DFT results

r²SCAN+rVV10 run on BaSrSnO4 (I4mm) finished: ionisation energy of a hydrogen-like donor = 20.83 meV, effective Bohr radius of a hydrogenic donor = 18.0 Å, static dielectric constant for point-charge screening = 19.0
VASP (PBEsol with hybrid band edges) run on BAs containing 10^18.55 Be atoms/cm³, grown at 900 °C and anion richness 1 (0 = anion-poor, 1 = anion-rich) (remark: an upper limit) finished: log10 of the compensating charge concentration in cm⁻³ = 12
r2SCAN run on orthorhombic LiI·H2O (Imma) finished: calculated density = 3.24 g/cm3, crystal binding energy relative to isolated atoms = 3.29 eV/atom [expt.: LiI(H2O) (phase not stated): density 3.13 g/cm³]
r2SCAN run on hexagonal RhB (P63/mmc) finished: E_f = -0.43 eV/atom
r2SCAN run on tetragonal Hf4Ir2Ga16H (I4mm), NSP calculation finished: E_f = -0.36 eV/atom
r2SCAN run on tetragonal ordered Zr0.2Ti0.8C (I4/m) finished: E_f = -0.93 eV/atom
HSE06 run on K(PF6)Kr2 (Fm-3m) finished: theoretical energy band gap = 8.92 eV
r2SCAN run on tetragonal LaPt2Ge2(1 0 0) (P4/nmm) finished: surface energy γ = 1.10 J m⁻²
VASP (PBEsol with hybrid band edges) run on GaAs:Zn (45% AlAs, [Zn] = 10^19.7 cm⁻³, growth temperature 900 °C, anion share 0.7) (remark: in holes, at the solubility limit) finished: common logarithm of the doping limit per cubic centimetre = 19.75
PBE with harmonic transition-state theory and trapping run on H in W with 10 ppm Hf at 295 °C finished: log10 of the apparent diffusion coefficient in m²/s = -8.446, log10 permeability (mol/m/s/Pa^0.5) = -17.60
VASP (PBEsol with hybrid band edges) run on WS2 containing 10^19.2 Nb atoms/cm³, grown at 1100 °C and anion richness 0 (0 = anion-poor, 1 = anion-rich) finished: log₁₀ of the free-hole density n_h in cm⁻³ = 17.96, μ − μ_sat = -0.478 eV
r2SCAN run on cubic Nb3P4S3(1 1 1) (Im-3m) finished: work function Φ = 5.26 eV